Computed values

Formula & Method & Static dielectric constant & experimental value \\
\hline
yellow thallous iodide & r2SCAN+rVV10 & 20.4 & static permittivity 20.7 (orthorhombic, 293 K, at 10 kHz) \\